Computed values

Crystal	Space group	Method	Calculated band gap [eV]
HgMgO6Sn2	R3	DD-RSH-CAM	3.6